Computed values

Formula  Symmetry  Case  Theory  Remark  Result
zinc-blende InP  F-43m  Pt on In's site, net spin 3 μB at charge 0 and 2 μB at charge -1  DFT-r2SCAN  the spin is unsure; such values missed their lab check  FWHM at 0 K of the luminescence from electron capture by a centre of charge 0 0.11 eV; emission FWHM at 0 K for hole capture in charge state -1 0.12 eV
α-As2Se3  -  Au_i defect  r2SCAN+rVV10 with HSE06 band edges  a lower state may be missing; spin-orbit coupling matters here, and is left out; less sure for a partly filled d or f shell; a charge may not be stable  charge-state transition level (+2/+1) referenced to the VBM 0.14 eV; charge-state transition level (+2/+1) under the CBM 1.86 eV
Nb_Rh defect 5.2 Å below the Rh(110) surface  -  -  rev-vdW-DF2  this method missed its lab check on pure metals  energy to replace one rhodium atom with niobium using the elemental solids as reservoirs -1.89 eV
beta-Ga2O3  C2/m, no. 12  Zn_Ga–Si_Ga center, net charge +1, electron spin 1/2, host Ga sites with 4 bonds to O averaging 1.84 Å and 4 averaging 1.84 Å, symmetry close to C1  r2SCAN on HSE06 geometries  -  total spin population on the Ga atoms -0.02 electrons; total spin population on the O atoms 1.01 electrons; total spin population on the Si atoms 0.00 electrons; total spin population on the Zn atoms 0.01 electrons
hydroxylated monoclinic HfO2(-111) with terminal and bridging OH densities of 2.3 and 2.3 nm⁻² respectively  -  band of the symmetric Mo-O stretch of O bonded to Hf and Mo (one mode per cell) at the reacting site after the step O-H* + O-MoO2Cl* → (O)2MoO2* + HCl (earlier: MoO2Cl2 binds at O-H and loses Cl as HCl), lateral cell size 1.3 nm²  rev-vdW-DF2  such values missed their lab check in r2SCAN+rVV10; other bonds also changed, which the equation doesn't show; the product may have lower forms  harmonic vibrational frequency 813 cm⁻¹
zinc-blende InAs  F-43m  Sc on In's site, neutral  PBEsol (partly with r2SCAN force constants) + T-matrix  not checked against measurements; the host's gap nearly or wholly closes in this functional  lowest phonon scattering resonance frequency (sharp or broad) from phase-shift analysis 2.2 THz
protonolysis reaction Ti(NH2)F3(g) + NH3(g) → Ti(NH2)2F2(g) + HF(g)  -  -  collision-limit rate theory on r2SCAN-D4//ωB97X-D3(BJ)  the same calculation in ωB97M-V missed its lab check on rates; no saddle was found, and the real rate may be far lower  base-10 logarithm of an upper limit to the limiting high-pressure rate constant k_∞ in cm³ molecule⁻¹ s⁻¹ at 100 °C -24.4; base-10 logarithm of an upper limit to the limiting high-pressure rate constant k_∞ in cm³ molecule⁻¹ s⁻¹ at 200 °C -21.1; base-10 logarithm of an upper limit to the limiting high-pressure rate constant k_∞ in cm³ molecule⁻¹ s⁻¹ at 300 °C -19.0; base-10 logarithm of an upper limit to the limiting high-pressure rate constant k_∞ in cm³ molecule⁻¹ s⁻¹ at 400 °C -17.5
bixbyite Y2O3  -  Vac_O–Zr_Y center, global-minimum configuration found for each charge state  DFT-HSE06  the spin is unsure; not checked against measurements  charge-state transition level (0/-1) referenced to the VBM 5.31 eV; d(E_T − E_V)/dp, 0/-1 level 22 meV/GPa; d[E_C − ε(0/-1)]/dP 6 meV/GPa
Fe interstitial in a-Si3N4  -  charge 0 e, most stable site in each amorphous cell, cell-averaged  HSE06 on r2SCAN geometries  not checked against measurements; a learned potential made the glass; the guest binds to a flaw of the glass in some cells; charge or spin leaves the guest in some cells; an electronic state is unsure; this method may prefer other sites  insertion energy relative to an isolated Fe atom -2.49 eV
diffusion of the interstitial C along the coincidence interface of B20 CoSi(001) with Ti-terminated TiN(111)  -  matched at 6:15 surface cells, rotated by 0°, TiN strained by 1.5% and -2.4%  RPBE  the same calculation in r2SCAN missed its lab check; an idealized interface; not relaxed in its magnetic state; the interface was relaxed in a higher electronic state  barrier height for diffusive migration along [100] 1.60 eV; barrier height for diffusive migration along [010] 1.60 eV; minimum migration barrier over directions, relative to the bulk value 1.10 eV; migration barrier in the easiest direction minus the bulk's, plus the segregation energy -2.55 eV
hexagonal La2O3  -  Fe_La defect, total spin moment of 4 μB in the -1 charge state and 3 μB in the -2 charge state  HISS  it has rearranged away from the named sites; a lower electronic state was found; one vibration describes it poorly; the host also self-traps holes; such values missed their lab check  emission FWHM at 0 K for hole capture in charge state -2 0.38 eV
otherwise adsorbate-free GaAs(110) slab with an applied in-plane strain of −3.0%  -  reaction CH3* + H* → CH4(g) (recombinative desorption) at two bonded surface atoms (Ga-CH3 and As-H), 1.27 nm² slab cell  ωB97M-V//r2SCAN+rVV10  r2SCAN+rVV10 missed its lab check on barriers; a higher saddle may lie on the way  reaction barrier 1.75 eV; ΔE‡_rev (adsorbed products) 2.13 eV